Simulation summary

Crystal  Symmetry  Case  Theory  Remark  Result
the gas-phase abstraction Rh(EtCp)(cod) + OH → Rh(cyclo[CH2CH2CHCHCH2CHCHCH])(EtCp) + H2O  -  cod: 1,5-cyclooctadiene  PW6B95-D3(BJ)//ωB97X-D3(BJ)  the same calculation in ωB97M-V missed its lab check on activation energies  298 K activation enthalpy for the doublet channel measured from the separated-reactant asymptote -10.2 kJ mol⁻¹
free-standing WSi2N4 monolayer with an N adatom  -  -  rev-vdW-DF2  not checked against measurements  neutral-state formation energy with gaseous N2 as the reference phase 4.69 eV
Al3Sc  Pm-3m, #221  random distribution of Ag on the Al sublattice, Al-site fraction 4%, overall site fraction 2.9/100  DFT (PBEsol)  -  root mean square deviation (RMSD) of atomic positions from the lattice sites 0.03 Å; maximum principal strain relative to the perfect crystal at equal volume, in any cell, ±2 percentage points 0.2 %
the reaction SiH2I2* → SiHI2* + H* on Si-terminated TaSi2(10-12) precovered with 7.9 CH3O per nm²  -  1.53 nm² cell  RPBE//rev-vdW-DF2  the layer has a lower arrangement that the search missed; the surface itself rearranges; counts from the reactant's rearranged layer; the top may be too high, as its layer is in a higher form than the reactant's; the search may have missed a lower arrangement of the layer; may include a further rebuilding of the surface  energy of the activated complex relative to the reactant in the gas phase 2.96 eV
w-AlN  -  O substitutional on N neighboring a B substitutional on Al, charge 0, spin 1/2, about Cs symmetry, nucleus: Al with 4 N at 1.87 to 1.92 Å, 3.09 Å from the atom with the most spin, mean of 2 alike  PBEsol on HSE06 geometries  the sign means little, as η is near 1  ²⁷Al quadrupolar coupling constant -2.40 MHz
hydroxylated monoclinic ZrO2 (-111) facet with 4.5 μ-OH groups per nm²  -  C atom (bonded to 3 H and Al; C-Al 1.98 Å) of intact adsorbed AlMe2(OiPr), surface coverage 0.75 nm⁻²  r2SCAN+rVV10  a bond of the surface opens  smallest bond length d(C–H) 1.09 Å; longest C–H bond 1.10 Å; vertical distance above the highest heavy atom of the adsorbate-free surface 3.2 Å
Mo(110), with half a layer of O in threefold hollows (2×1), then modified (added Cl: 3.6 per nm²)  -  recoil ejection of Cl from the surface, one trajectory with 4.289 eV imparted along the outward normal to the topmost atom, Cl, held to the surface by 3 Cl-Mo bonds, 1.12 nm² surface cell at 0 K  r2SCAN molecular dynamics  -  magnetisation integrated within the Cl's atomic spheres at t = 10.69 fs 0.00 μB; magnetisation integrated within the Cl's atomic spheres at t = 23.83 fs 0.00 μB; magnetisation integrated within the Cl's atomic spheres at t = 40.06 fs 0.00 μB; magnetisation integrated within the Cl's atomic spheres at t = 58.06 fs 0.00 μB; magnetisation integrated within the Cl's atomic spheres at t = 82.06 fs 0.35 μB
an antiparallel bilayer of H-WTe2 on ZrS2 in AbC AcA stacking  -  sites lettered from the bottom, anions in capitals, strained to a common lattice  optB86b-vdW  not checked against measurements; rough, as the gap is nearly or fully closed  valence-band maximum (VBM) vs. vacuum above the slab -4.929 eV; CB edge position vs. top vacuum level -5.016 eV
hydroxylated monoclinic HfO2(001), with 7.6 bridging OH per nm²  -  band of the antisymmetric Hf-O stretch of O bonded to two Hf and Mo (mixed with the skeletal bend at Mo bonded to Cl and five O; skeletal bend at Hf bonded to seven O; one mode per cell) at the reacting site before the step O-H* + O-MoO2Cl* → (O)2MoO2* + HCl (earlier: MoO2Cl2 binds at O-H and loses Cl as HCl), 1.1 nm² cell  rev-vdW-DF2  -  avg. bond length (stretching bonds) 2.050 Å
V_O defect in amorphous In-Sb oxide, In/Sb = 5/1  -  mean of the values at the individual sites  hybrid DFT (HSE06)  a learned potential made the glass; not checked against measurements; the RPA puts such levels lower in energy; some of its traps are shallow in r2SCAN, and may ionise in a larger cell; leaves out sites that trap nothing; at some sites another trap is over 1 eV lower  trap depth E_c − E_t (2+/0) -0.41 eV; energy separation E_C − E_T for the +2/0 transition, each charge state having made any downhill hop -0.63 eV; +2/0 charge transition level below the conduction-band edge, without any site change between charge states -0.26 eV
MgO  Fm-3m  Co on Mg's site, charge 0, spin 3/2, about D2h symmetry, nucleus: O with 5 Mg at 2.09 to 2.10 Å and 1 Co at 2.12 Å, 2.12 Å from the atom with the most spin, mean of 2 alike  r2SCAN on HSE06 geometries  in a test radical the isotropic part was over 25% off the all-electron value  isotropic ¹⁷O HFCC -13.2 MHz; axial component of the ¹⁷O hyperfine tensor, (A∥ − A_iso)/2 -2.84 MHz
amorphous In-Ga-Zn oxide (In:Ga:Zn = 1:1:4)  -  Ga atom (bonded to 4 O; 1.84 Å from the defect) at an O vacancy (charge +2; the missing O was bonded to 1 Ga and 3 Zn; nearest metals Ga at 1.8 Å, Zn at 2.0 Å, Zn at 2.3 Å, Zn at 2.5 Å and Ga at 2.9 Å)  HSE06 on r2SCAN geometries  such values missed their lab check; a learned potential made the glass  ⁷¹Ga NMR quadrupolar coupling parameter C_Q -23.9 MHz